Formula & Symmetry & Functional & Result \\
\hline
As$_{3}$Ba$_{5}$I$_{3}$Ra & Cm & PET-MAD-S 1.6 (machine-learned potential) & compression modulus 25 GPa \\
GaMoNbSc & P4mm & r2SCAN+rVV10 & calculated band gap 0.0 eV \\
Ba2Y2O5 & C2/m & BEEF-vdW & lowest zone-center optical phonon frequency (negative if imaginary) 79.50 cm-1 \\
Lu$_{3}$P$_{2}$Se & Immm & r2SCAN meta-GGA & calculated band gap 0.0 eV \\